Ca2Au10AlGa [P-4m2]; SCAN+rVV10 (remark: doubtful: it includes the strain energy of another functional's geometry); enthalpy of formation: -0.55 eV per atom